Zr₄Si₅Ge₃ (Cm) by DFT (r2SCAN) (remark: doubtful: it includes the strain energy of another functional's geometry) -> energy relative to the composition-weighted average of ZrGe₂ and ZrSi₂ in their Cmcm forms 11.98 meV per atom